[PBE0-D3(BJ)/SMD//B3LYP-D4] MoO₂(OH)-NHMoO₂OH + HF/H₃O⁺ reaction (aq, Mo–N cleavage, cluster model of oxidized Mo nitride surface), 3 further explicit waters, etchant at 1 mol/L, its parts already together, a path on which the metal first binds the new group (remark: this method missed its lab check; the metal has fewer neighbors than in many solids, so may react far more easily than its film; the metal may hold too few waters; ωB97M-V's barriers on metals are below measured ones; forms with a further bridge, which can be much lower, were left out): effective activation Gibbs energy at 25 °C (maximum rise above the lowest preceding minimum, reactants included) = 28.8 kJ/mol, log10 of the Eyring rate constant per bond (s⁻¹) at 25 °C and 1 M preassociated etchant = 7.8
[LC-ωPBE-D3(BJ)/SMD//B3LYP-D4] scission of the Ge–O linkage in Ge(GeH₃)₂(OH)–OGeH₃ (cluster representing the native oxide on Ge) by H₃PO₄ in water, 3 further explicit waters, etchant at 1 mol/L, associative path (remark: this method missed its lab check): effective activation Gibbs energy at 25 °C (maximum rise above the lowest preceding minimum, reactants included) = 34.7 kJ/mol, log10 of the reaction rate per bond in 1/s from the Eyring equation at 25 °C with 1 M etchant = 6.7
[ωB97M-V/C-PCM//B3LYP-D4] aqueous-phase scission of the Si-O linkage by HF in the Si(CH₃)F₂-OSiH₃ cluster representing a low-κ SiCOH dielectric, 3 further explicit waters, etchant at 1 mol/L, associative path (remark: this method missed its lab check): effective activation Gibbs energy at 25 °C (maximum rise above the lowest preceding minimum, reactants included) = 62.0 kJ/mol, log10 of the reaction rate per bond in 1/s from the Eyring equation at 25 °C with 1 M etchant = 1.9
[r2SCAN-D4/SMD//B3LYP-D4] the aqueous cleavage of the Si-N bond of SiF3-N(CH3)SiH3 (a cluster model of SiCN) by acid hydrolysis with H3O⁺, 3 further explicit waters, etchant at 1 mol/L, an alternative to the lowest path found, associative path (remark: this method missed its lab check; rough, as a constrained structure stands in for a saddle; ωB97M-V's Si-N barriers are far below those from measured etch rates): effective activation Gibbs energy at 25 °C (maximum rise above the lowest preceding minimum, reactants included) = 56.7 kJ/mol
[r2SCAN-D4/SMD//B3LYP-D4] the aqueous cleavage of the Ge-Ge bond of Ge(GeH3)(OH)F-GeH3 (a cluster model of germanium) by HF, 3 further explicit waters, etchant at 1 mol/L, an alternative to the lowest path found, associative path (remark: this method missed its lab check; ωB97M-V's barriers for Ge and SiGe are far above those from measured etch rates): effective activation Gibbs energy at 25 °C (maximum rise above the lowest preceding minimum, reactants included) = 133.9 kJ/mol
[ωB97M-V/SMD//B3LYP-D4] HCl-induced Zr–O bond scission in Zr(OSiH₃)₂(OH)-OSiH₃ (a cluster representing zirconium silicate) in water, 3 further explicit waters, etchant at 1 mol/L, its parts already together, a path on which the metal first binds the new group (remark: this method missed its lab check; B3LYP-D4 and ωB97M-V disagree, so the saddle may be misplaced; the metal has fewer neighbors than in many solids, so may react far more easily than its film; the metal may hold too few waters; ωB97M-V's barriers on metals are below measured ones; forms with a further bridge, which can be much lower, were left out): effective activation Gibbs energy at 25 °C (maximum rise above the lowest preceding minimum, reactants included) = 52.6 kJ/mol, log10 of the Eyring rate constant per bond (s⁻¹) at 25 °C and 1 M preassociated etchant = 3.6
[ωB97M-V/SMD//B3LYP-D4] aqueous cleavage of the As-O bond of As(OH)2-OAs(OH)2 (a cluster model of the native oxide of a III-V compound of As) by OH⁻, 3 further explicit waters, etchant at 1 mol/L, associative path (remark: this method missed its lab check): effective activation Gibbs energy at 25 °C (maximum rise above the lowest preceding minimum, reactants included) = 46.0 kJ/mol, log10 of the reaction rate per bond in 1/s from the Eyring equation at 25 °C with 1 M etchant = 4.7, log10 of the bimolecular Eyring rate constant per bond (L mol⁻¹ s⁻¹, 25 °C, dilute limit) = 6.3
[r2SCAN-D4/SMD//B3LYP-D4] H₃PO₄ cleavage of the Si-O bond in Si(CH₂CH₂CF₃)(OH)₂-OSiH₃, a cluster model of a low-k film or silane monolayer, in aqueous solution, 3 further explicit waters, etchant at 1 mol/L, an alternative to the lowest path found, associative path (remark: this method missed its lab check): effective activation Gibbs energy at 25 °C (maximum rise above the lowest preceding minimum, reactants included) = 73.7 kJ/mol
[ωB97M-V/C-PCM//B3LYP-D4] H₃PO₄-assisted hydrolysis of the Si–N bond in the SiCN cluster model SiF₃-NHCH₃ in aqueous solution, 3 further explicit waters, etchant at 1 mol/L, associative path (remark: this method missed its lab check; ωB97M-V's Si-N barriers are far below those from measured etch rates): effective activation Gibbs energy at 25 °C (maximum rise above the lowest preceding minimum, reactants included) = 50.5 kJ/mol, log10 of the reaction rate per bond in 1/s from the Eyring equation at 25 °C with 1 M etchant = 3.9
[LC-ωPBE-D3(BJ)/SMD//B3LYP-D4] the aqueous cleavage of the Si-O bond of Si(OSi(OH)3)(OH)2-OSi(OH)3 (a cluster model of SiO2) by water (helped by H3PO4), 3 further explicit waters, etchant at 1 mol/L, an alternative to the lowest path found, associative path (remark: this method missed its lab check): effective activation Gibbs energy at 25 °C (maximum rise above the lowest preceding minimum, reactants included) = 77.8 kJ/mol
[LC-ωPBE-D3(BJ)/SMD//B3LYP-D4] the aqueous cleavage of the Si-N bond of SiF2-NH in the ring SiF2NH(SiH2NH) (a cluster model of silicon nitride) by HF, 3 further explicit waters, etchant at 1 mol/L, associative path (remark: this method missed its lab check; ωB97M-V's Si-N barriers are far below those from measured etch rates): effective activation Gibbs energy at 25 °C (maximum rise above the lowest preceding minimum, reactants included) = 34.6 kJ/mol, log10 of the reaction rate per bond in 1/s from the Eyring equation at 25 °C with 1 M etchant = 6.7
[ωB97M-V/C-PCM//B3LYP-D4] Ge–N bond scission by H₃PO₄(aq) in the GeF₃-NH₂ cluster model of an oxidized Ge nitride surface, 3 further explicit waters, etchant at 1 mol/L, associative path (remark: this method missed its lab check): effective activation Gibbs energy at 25 °C (maximum rise above the lowest preceding minimum, reactants included) = 96.2 kJ/mol, log10 of the reaction rate per bond in 1/s from the Eyring equation at 25 °C with 1 M etchant = -4.1
[PBE0-D3(BJ)/SMD//B3LYP-D4] aqueous cleavage of the Si-N bond of Si(OSi(OH)3)(OH)2-NHSiH3 (a cluster model of nitride with silica on it) by HO2⁻ (keeping its O-O bond), 3 further explicit waters, etchant at 1 mol/L, an alternative to the lowest path found, associative path (remark: this method missed its lab check; ωB97M-V's Si-N barriers are far below those from measured etch rates): effective activation Gibbs energy at 25 °C (maximum rise above the lowest preceding minimum, reactants included) = 56.1 kJ/mol
[LC-ωPBE-D3(BJ)/SMD//B3LYP-D4] aqueous reaction TiF₃-NHTi(OH)₃ + F⁻ (Ti–N cleavage, cluster model of an oxidized Ti nitride surface), 3 further explicit waters, etchant at 1 mol/L, a path on which the metal first binds the new group (remark: this method missed its lab check; the metal has fewer neighbors than in many solids, so may react far more easily than its film; the metal may hold too few waters; ωB97M-V's barriers on metals are below measured ones; forms with a further bridge, which can be much lower, were left out): effective activation Gibbs energy at 25 °C (maximum rise above the lowest preceding minimum, reactants included) = 35.7 kJ/mol, log10 of the reaction rate per bond in 1/s from the Eyring equation at 25 °C with 1 M etchant = 6.5
[DLPNO-CCSD(T)/CBS//B3LYP-D4 plus ωB97M-V/SMD solvation] the aqueous oxidation of the Si-Si bond of SiH2F-SiH3 (a cluster model of silicon) by H2O2 with NH3, 3 further explicit waters, etchant at 1 mol/L, its parts already together, multistep oxidation (remark: this method missed its lab check): effective activation Gibbs energy at 25 °C (maximum rise above the lowest preceding minimum, reactants included) = 44.2 kJ/mol, log10 of the Eyring rate constant per bond (s⁻¹) at 25 °C and 1 M preassociated etchant = 5.0
[ωB97M-V/SMD//B3LYP-D4] Si–N bond cleavage in the silicon nitride cluster model Si(NHSiH₃)(NH₂)₂-NH₂ by HF with HCl in aqueous solution, 3 further explicit waters, etchant at 1 mol/L, its parts already together, an alternative to the lowest path found, associative path (remark: this method missed its lab check; ωB97M-V's Si-N barriers are far below those from measured etch rates): effective activation Gibbs energy at 25 °C (maximum rise above the lowest preceding minimum, reactants included) = 30.3 kJ/mol
[PBE0-D3(BJ)/SMD//B3LYP-D4] Si–N bond cleavage by aqueous HF₂⁻ in the silicon nitride cluster model Si(NH₂)₃-NH₂, 1 further explicit water, etchant at 1 mol/L, an alternative to the lowest path found, associative path (remark: this method missed its lab check; with so few waters the barrier may be far off; ωB97M-V's Si-N barriers are far below those from measured etch rates): effective activation Gibbs energy at 25 °C (maximum rise above the lowest preceding minimum, reactants included) = 62.5 kJ/mol
[ωB97M-V/C-PCM//B3LYP-D4] the aqueous oxidation of the Ga-As bond of Ga(OH)2(H2O)-AsH2 (a cluster model of GaAs) by H2O2, 1 further explicit water, etchant at 1 mol/L, a third alternative to the lowest path found, one-step oxidation (remark: this method missed its lab check; a closed shell was kept, though an open one is lower; the metal has fewer neighbors than in many solids, so may react far more easily than its film; the metal may hold too few waters; ωB97M-V's barriers on metals are below measured ones): effective activation Gibbs energy at 25 °C (maximum rise above the lowest preceding minimum, reactants included) = 137.1 kJ/mol
[ωB97M-V/SMD//B3LYP-D4] Ti-O bond scission in TiF₃-OSi(OH)₃ (Ti silicate cluster model) by aqueous HF in the presence of H₃O⁺, 3 further explicit waters, etchant at 1 mol/L, its parts already together, a path on which the metal first binds the new group (remark: this method missed its lab check; the metal has fewer neighbors than in many solids, so may react far more easily than its film; the metal may hold too few waters; ωB97M-V's barriers on metals are below measured ones; forms with a further bridge, which can be much lower, were left out): effective activation Gibbs energy at 25 °C (maximum rise above the lowest preceding minimum, reactants included) = 35.9 kJ/mol, log10 of the Eyring rate constant per bond (s⁻¹) at 25 °C and 1 M preassociated etchant = 6.5
[PBE0-D3(BJ)/SMD//B3LYP-D4] H₃PO₄-mediated hydrolysis of the Si-O bond in the Si(C₆H₅)(OH)₂-OSiH₃ cluster (low-k film or silane monolayer model) in aqueous solution, 3 further explicit waters, etchant at 1 mol/L, associative path (remark: this method missed its lab check): effective activation Gibbs energy at 25 °C (maximum rise above the lowest preceding minimum, reactants included) = 79.1 kJ/mol, log10 of the reaction rate per bond in 1/s from the Eyring equation at 25 °C with 1 M etchant = -1.1
[ωB97M-V/SMD//B3LYP-D4] Si-Ge bond breaking by NH₂O⁻(aq) in SiGe modeled as a SiH(OH)₂-GeH₃ cluster, 3 further explicit waters, etchant at 1 mol/L, associative path (remark: this method missed its lab check; ωB97M-V's barriers for Ge and SiGe are far above those from measured etch rates): effective activation Gibbs energy at 25 °C (maximum rise above the lowest preceding minimum, reactants included) = 41.5 kJ/mol, log10 of the reaction rate per bond in 1/s from the Eyring equation at 25 °C with 1 M etchant = 5.5
[r2SCAN-D4/SMD//B3LYP-D4] the aqueous cleavage of the Ti-N bond of Ti(OH)3-NHTi(OH)3 (a cluster model of the oxidised surface of a nitride of Ti) by H2SO4, 3 further explicit waters, etchant at 1 mol/L, its parts already together, a path on which the metal first binds the new group (remark: this method missed its lab check; the metal has fewer neighbors than in many solids, so may react far more easily than its film; the metal may hold too few waters; ωB97M-V's barriers on metals are below measured ones; forms with a further bridge, which can be much lower, were left out): effective activation Gibbs energy at 25 °C (maximum rise above the lowest preceding minimum, reactants included) = 27.0 kJ/mol, log10 of the Eyring rate constant per bond (s⁻¹) at 25 °C and 1 M preassociated etchant = 8.1
[ωB97M-V/SMD//B3LYP-D4] Si nitride Si-N scission by HF (SiF₃-NHSiH₃ cluster, aqueous phase), 2 further explicit waters, etchant at 1 mol/L, associative path (remark: this method missed its lab check; rough, as its top isn't a saddle; ωB97M-V's Si-N barriers are far below those from measured etch rates): effective activation Gibbs energy at 25 °C (maximum rise above the lowest preceding minimum, reactants included) = 45.8 kJ/mol, log10 of the reaction rate per bond in 1/s from the Eyring equation at 25 °C with 1 M etchant = 4.8
[ωB97M-V/SMD//B3LYP-D4] Si–O scission by 2 HF(aq) in the Si(OH)F₂-OSi(OH)₃ cluster representing SiO₂, 3 further explicit waters, etchant at 1 mol/L, its parts already together, associative path (remark: this method missed its lab check): effective activation Gibbs energy at 25 °C (maximum rise above the lowest preceding minimum, reactants included) = 33.4 kJ/mol, log10 of the Eyring rate constant per bond (s⁻¹) at 25 °C and 1 M preassociated etchant = 6.9